Calculated properties

## HfTiNbN3 (space group P3m1)
DFT (r2SCAN) results
mean density of states in a window of roughly ±0.2 eV centred on E_F: 0.397 states/eV per atom

## CsCl-type osmium monosilicide, [110]–[001] shear strain: +4.5%
DFT (PBE) results
remark: doubtful
mean density of states in a window of roughly ±0.2 eV centred on E_F: 0.135 states/eV per atom
strain energy per atom: 6.922 meV per atom

## TiRu3Al6 (space group Amm2), -1% biaxial strain in the (010) plane
r2SCAN+rVV10 results
mean density of states in a window of roughly ±0.2 eV centred on E_F: 0.345 states/eV per atom

## GeBiSbTe4 (space group R3m), -0.8% uniaxial strain along [1-100]
rev-vdW-DF2 results
remark: doubtful
mean density of states in a window of roughly ±0.2 eV centred on E_F: 0.175 states/eV per atom

## MnS (manganese sulfide) (space group P6_3/mmc), -1.2% strain applied along the [0001] axis
DFT (PBE) results
remark: doubtful
mean density of states in a window of roughly ±0.2 eV centred on E_F: 0.075 states/eV per atom

## HfCoGa (space group P-62m), -4.5% biaxial strain in the (10-10) plane
optB88-vdW results
mean density of states in a window of roughly ±0.2 eV centred on E_F: 0.701 states/eV per atom
strain energy per atom: 57.38 meV per atom
⟨σ_∥⟩ (tension positive): -14.48 GPa

## SrPbP (space group P-6m2)
SCAN results
mean density of states in a window of roughly ±0.2 eV centred on E_F: 0.276 states/eV per atom
mean carrier speed at the Fermi energy: 7.449 10⁵ m/s

## Zr2Pb2Se3Te3 (space group Amm2)
vdW-DF-cx results
remark: doubtful: the k-mesh, or the interpolation on it, may be too coarse
mean density of states in a window of roughly ±0.2 eV centred on E_F: 0.241 states/eV per atom

## VSr2InO6 (space group P4/mmm)
TPSS results
mean density of states in a window of roughly ±0.2 eV centred on E_F: 0.081 states/eV per atom

## HfH2 (hafnium dihydride) (space group Fm-3m), constrained to the TiH2 lattice
WC results
mean density of states in a window of roughly ±0.2 eV centred on E_F: 0.346 states/eV per atom
mean carrier speed at the Fermi energy: 3.233 10⁵ m/s

## GaB2N2As (space group P3m1), constrained to the GaB2N2P lattice
DFT-LDA results
mean density of states in a window of roughly ±0.2 eV centred on E_F: 0.052 states/eV per atom

## PtIr (space group Cmmm)
DFT (PBEsol) results
mean density of states in a window of roughly ±0.2 eV centred on E_F: 1.198 states/eV per atom
mean carrier speed at the Fermi energy: 5.484 10⁵ m/s